Calculated properties

According to r2SCAN+rVV10, the band of the antisymmetric Al-O stretch of OH bonded to Al (one mode per cell) at the reacting site before the step Al-O-H* + HfCl4 → Al-O-HfCl3* + HCl (earlier: AlMe3 monomer binds at O-H and loses Me as CH4, then H2O replaces the grafted group's Me with OH, releasing CH4 (twice)) on (101) surface of α-cristobalite SiO₂ with 4.9 Q³ silanols/nm² (1.6 nm² cell) (remark: such values missed their lab check in r2SCAN+rVV10) has an ω_harm of 868 cm⁻¹ and a harmonic wavenumber after deuteration (H → D) of 848 cm⁻¹.